DFT results

According to r2SCAN with HSE06 band edges, Al on Si's site in Si2ON2 in Cmc21 (in the growth that favours it most, with chemical potentials relative to the elements of -2.48 eV for Al and -1.6 eV for Si) (remark: not checked against measurements) has a formation energy in the -1 charge state with the Fermi level at the valence band maximum of 3.89 eV and a midgap formation energy of 0.58 eV.
According to r2SCAN with HSE06 band edges, Ti on Ta's site in Ta3N5 in Cmcm (on the 4c site with 6 N neighbours at a mean 2.08 Å, with chemical potentials relative to the elements of -3.09 eV for Ti and -1.68 eV for Ta) (remark: not checked against measurements) has a formation energy in the +3 charge state with the Fermi level at the valence band maximum of -0.51 eV, a formation energy in the +2 charge state with the Fermi level at the valence band maximum of 0.57 eV, a formation energy in the +1 charge state with the Fermi level at the valence band maximum of 1.92 eV, a formation energy in the -1 charge state with the Fermi level at the valence band maximum of 2.88 eV and a midgap formation energy of 1.74 eV.
At the r2SCAN with HSE06 band edges level, an interstitial P atom in yttrium aluminum garnet (Y₃Al₅O₁₂) (in the growth that favours it most, with chemical potentials relative to the elements of 0 eV for P) (remark: a lower state may be missing; an unsure finite-size correction; not checked against measurements) shows a formation energy in the +5 charge state with the Fermi level at the valence band maximum of -9.23 eV, a formation energy in the +4 charge state with the Fermi level at the valence band maximum of -6.31 eV, a formation energy in the +3 charge state with the Fermi level at the valence band maximum of -5.00 eV and a midgap formation energy of 4.38 eV.
According to r2SCAN+rVV10 with HSE06 band edges, Pd incorporated on the Ge sublattice in rhombohedral GeTe (in the growth that favours it most, with chemical potentials relative to the elements of -0.95 eV for Pd and -0.02 eV for Ge) (remark: not checked against measurements) has a formation energy in the 0 charge state with the Fermi level at the valence band maximum of 1.28 eV and a formation energy in the -1 charge state with the Fermi level at the valence band maximum of 1.35 eV.
According to hybrid DFT (HSE06), Al incorporated on the Mo sublattice in 2H-MoTe₂ in P6₃/mmc (with the pure elements as reservoirs) (remark: not converged with the cell's size; a hybrid suits this metal reservoir poorly; not checked against measurements) has a formation energy in the +1 charge state with the Fermi level at the valence band maximum of 2.00 eV.
At the r2SCAN with HSE06 band edges level, an interstitial Ti atom in zinc blende AlP (in the growth that favours it most, with chemical potentials relative to the elements of -1.31 eV for Ti) (remark: a lower state may be missing; an unsure finite-size correction; not checked against measurements) shows a formation energy in the +4 charge state with the Fermi level at the valence band maximum of -0.04 eV and a formation energy in the +3 charge state with the Fermi level at the valence band maximum of 0.11 eV.
According to r2SCAN+rVV10 with HSE06 band edges, H incorporated on the Sb sublattice in GaSb (in the growth that favours it most, with chemical potentials relative to the elements of -0.71 eV for H and -0.42 eV for Sb) (remark: an unsure finite-size correction; not checked against measurements) has a formation energy in the +2 charge state with the Fermi level at the valence band maximum of 3.08 eV, a formation energy in the 0 charge state with the Fermi level at the valence band maximum of 3.23 eV, a formation energy in the -1 charge state with the Fermi level at the valence band maximum of 3.80 eV, a formation energy in the -2 charge state with the Fermi level at the valence band maximum of 3.97 eV, a formation energy in the -4 charge state with the Fermi level at the valence band maximum of 6.28 eV and a midgap formation energy of 3.09 eV.
At the hybrid DFT (HSE06) level, Cr incorporated on the Al sublattice in AlN (with the pure elements as reservoirs) (remark: a hybrid suits this metal reservoir poorly; not checked against measurements) shows a formation energy in the -2 charge state with the Fermi level at the valence band maximum of 11.75 eV.
At the r2SCAN with HSE06 band edges level, an interstitial Mo atom in GaP (in the growth that favours it most, with chemical potentials relative to the elements of -0.47 eV for Mo) (remark: a lower state may be missing; not checked against measurements) shows a formation energy in the +2 charge state with the Fermi level at the valence band maximum of 2.70 eV, a formation energy in the +1 charge state with the Fermi level at the valence band maximum of 3.15 eV, a formation energy in the 0 charge state with the Fermi level at the valence band maximum of 4.11 eV, a formation energy in the -2 charge state with the Fermi level at the valence band maximum of 9.22 eV and a midgap formation energy of 4.11 eV.
According to hybrid DFT (HSE06), Hf incorporated on the Be sublattice in alpha-BeO (with the pure elements as reservoirs) (remark: a hybrid suits this metal reservoir poorly; not checked against measurements) has a formation energy in the -3 charge state with the Fermi level at the valence band maximum of 32.39 eV and a formation energy in the -4 charge state with the Fermi level at the valence band maximum of 40.82 eV.
According to r2SCAN+rVV10 with HSE06 band edges, As incorporated on the Cd sublattice in wurtzite CdSe (in the growth that favours it most, with chemical potentials relative to the elements of 0 eV for As and -1.22 eV for Cd) (remark: the defect may not keep this charge in a larger cell; an unsure finite-size correction; not checked against measurements) has a formation energy in the +3 charge state with the Fermi level at the valence band maximum of 0.47 eV.
According to r2SCAN with HSE06 band edges, Li incorporated on the Al sublattice in α-Al₂O₃ (in the growth that favours it most, with chemical potentials relative to the elements of -3.39 eV for Li and -6.62 eV for Al) (remark: not checked against measurements) has a formation energy in the -2 charge state with the Fermi level at the valence band maximum of 7.78 eV and a midgap formation energy of -0.33 eV.
At the r2SCAN with HSE06 band edges + a hydrogenic model with r2SCAN's band mass level, Mg incorporated on the Al sublattice in CuAu-I GaAlAs₂ (an ordered alloy, in the growth that favours it most, with chemical potentials relative to the elements of -1.28 eV for Mg and -1.19 eV for Al) (remark: not checked against measurements) shows a formation energy in the 0 charge state with the Fermi level at the valence band maximum of 1.27 eV.
According to r2SCAN+rVV10 with HSE06 band edges, As incorporated on the Se sublattice in α-GeSe (in the growth that favours it most, with chemical potentials relative to the elements of -0.16 eV for As and -0.45 eV for Se) (remark: not checked against measurements) has a formation energy in the +1 charge state with the Fermi level at the valence band maximum of 1.30 eV, a formation energy in the 0 charge state with the Fermi level at the valence band maximum of 1.27 eV, a formation energy in the -1 charge state with the Fermi level at the valence band maximum of 1.32 eV and a midgap formation energy of 0.64 eV.
At the r2SCAN with HSE06 band edges level, an interstitial Ni atom in FeSi-type RuSi in P2₁3 (in the growth that favours it most, with chemical potentials relative to the elements of -0.26 eV for Ni) (remark: an unsure finite-size correction; a lower state may be missing; the defect may not keep this charge in a larger cell; not checked against measurements) shows a formation energy in the +2 charge state with the Fermi level at the valence band maximum of 3.12 eV and a formation energy in the +1 charge state with the Fermi level at the valence band maximum of 3.04 eV.
According to r2SCAN+rVV10 with HSE06 band edges, an interstitial Ru atom in InP (in the growth that favours it most, with chemical potentials relative to the elements of -0.78 eV for Ru) (remark: a lower state may be missing; not checked against measurements) has a formation energy in the +2 charge state with the Fermi level at the valence band maximum of 2.88 eV, a formation energy in the +1 charge state with the Fermi level at the valence band maximum of 3.10 eV, a formation energy in the 0 charge state with the Fermi level at the valence band maximum of 3.92 eV, a formation energy in the -1 charge state with the Fermi level at the valence band maximum of 5.53 eV, a formation energy in the -2 charge state with the Fermi level at the valence band maximum of 7.52 eV and a midgap formation energy of 3.80 eV.
At the r2SCAN+rVV10 with HSE06 band edges level, H incorporated on the S sublattice in 2H-WS₂ in P6₃/mmc (in the growth that favours it most, with chemical potentials relative to the elements of -0.71 eV for H and -1.37 eV for S) (remark: not checked against measurements) shows a formation energy in the +1 charge state with the Fermi level at the valence band maximum of 2.03 eV, a formation energy in the 0 charge state with the Fermi level at the valence band maximum of 2.38 eV, a formation energy in the -1 charge state with the Fermi level at the valence band maximum of 3.41 eV, a formation energy in the -2 charge state with the Fermi level at the valence band maximum of 5.30 eV and a midgap formation energy of 2.38 eV.
According to r2SCAN with HSE06 band edges, an interstitial Zn atom in rhombohedral YOF (in the growth that favours it most, with chemical potentials relative to the elements of 0 eV for Zn) (remark: a lower state may be missing; not checked against measurements) has a formation energy in the +2 charge state with the Fermi level at the valence band maximum of -3.66 eV, a formation energy in the +1 charge state with the Fermi level at the valence band maximum of 1.18 eV, a formation energy in the 0 charge state with the Fermi level at the valence band maximum of 5.35 eV and a midgap formation energy of 2.98 eV.
According to hybrid DFT (HSE06), an interstitial Si atom in B₄C in Cm (with the pure elements as reservoirs) (remark: a lower state may be missing; not checked against measurements) has a formation energy in the +4 charge state with the Fermi level at the valence band maximum of 2.85 eV, a formation energy in the +2 charge state with the Fermi level at the valence band maximum of 4.30 eV and a formation energy in the -1 charge state with the Fermi level at the valence band maximum of 8.18 eV.
According to hybrid DFT (HSE06), As incorporated on the Hf sublattice in HfSiO₄ in I4₁/amd (with the pure elements as reservoirs) (remark: a hybrid suits this metal reservoir poorly; not checked against measurements) has a formation energy in the -3 charge state with the Fermi level at the valence band maximum of 25.91 eV.
According to r2SCAN+rVV10 with HSE06 band edges, H on Te's site in alpha-As2Te3 in C2/m (on the 4i site with 3 As neighbours at a mean 2.80 Å, in the growth that favours it most, with chemical potentials relative to the elements of -0.71 eV for H and -0.01 eV for Te) (remark: a lower state may be missing; not checked against measurements) has a formation energy in the +1 charge state with the Fermi level at the valence band maximum of 1.22 eV, a formation energy in the 0 charge state with the Fermi level at the valence band maximum of 1.85 eV, a formation energy in the -1 charge state with the Fermi level at the valence band maximum of 2.39 eV and a midgap formation energy of 1.60 eV.
At the r2SCAN with HSE06 band edges level, Ge incorporated on the Ca sublattice in CaF₂ in Fm3̄m (in the growth that favours it most, with chemical potentials relative to the elements of 0 eV for Ge and -5.87 eV for Ca) (remark: an unsure finite-size correction; not checked against measurements) shows a formation energy in the -3 charge state with the Fermi level at the valence band maximum of 25.38 eV and a formation energy in the -4 charge state with the Fermi level at the valence band maximum of 34.57 eV.
At the r2SCAN with HSE06 band edges level, an interstitial Ni atom in β-Ga₂O₃ in C2/m (in the growth that favours it most, with chemical potentials relative to the elements of 0 eV for Ni) (remark: a lower state may be missing; not checked against measurements) shows a formation energy in the +2 charge state with the Fermi level at the valence band maximum of -2.65 eV, a formation energy in the +1 charge state with the Fermi level at the valence band maximum of -0.17 eV, a formation energy in the 0 charge state with the Fermi level at the valence band maximum of 3.35 eV and a midgap formation energy of 1.54 eV.
At the r2SCAN with HSE06 band edges level, an interstitial Au atom in cubic Y₂O₃ in Ia3̄ (in the growth that favours it most, with chemical potentials relative to the elements of 0 eV for Au) (remark: a lower state may be missing; the defect may not keep this charge in a larger cell; an unsure finite-size correction; not checked against measurements) shows a formation energy in the +5 charge state with the Fermi level at the valence band maximum of -0.96 eV.